At the r2SCAN+rVV10//rev-vdW-DF2 level, the reaction SiH3Cl* → SiH2Cl* + H* on Si-terminated TaSi2(10-12) precovered with 3.9 N(CH3)2 per nm² (1.53 nm² surface supercell) (remark: the same calculation in rev-vdW-DF2 missed its lab check on clean surfaces' barriers; the surface itself rearranges; the layer rearranges into a higher form than its reference, and a lower one may exist; the saddle has no imaginary mode on a rigid slab) shows a reverse activation barrier from the separately adsorbed products of 0.71 eV.
According to DFT-r2SCAN, Mo on Ti's site in tetragonal SrTiO3 (I4/mcm) (net spin 0 μB at charge +2 and 1 μB at charge +1) (remark: depends on the cell's size; may include a distortion of the host itself; this method missed its lab check) has a transition level above valence band (+2/+1) of 2.02 eV and a transition level below conduction band (+2/+1) of 0.28 eV.
At the r2SCAN on r2SCAN+rVV10 geometries level, a (10-10) slab in vacuum with 6 cation layers cleaved from bulk wurtzite ZnO (space group P6_3mc) (In,N co-doped 2×1 cell, 1 In on Zn and 1 N on O per 34 Å² cell, bare, dopants in the middle layers) (remark: not checked against measurements) shows a solution energy (taking up bixbyite In2O3 and NH3 and giving off wurtzite ZnO and H2O) of 2.174 eV per In and a magnitude of the change on doping in the vacuum-level step of 0.01 eV.
At the binary-encounter-Bethe (BEB) theory on G0W0 levels//ωB97X-D3(BJ) level, gaseous RuH(CO)2 (name: dicarbonylhydridoruthenium) (remark: not checked against measurements) shows an electron-impact ionization rate coefficient (Maxwellian electrons, kT = 2 eV) of 7.2e-16 m³/s, an electron-impact ionization rate coefficient (Maxwellian electrons, kT = 3 eV) of 4.4e-15 m³/s, an electron-impact ionization rate coefficient (Maxwellian electrons, kT = 5 eV) of 2.3e-14 m³/s and an electron-impact ionization rate coefficient (Maxwellian electrons, kT = 10 eV) of 1e-13 m³/s.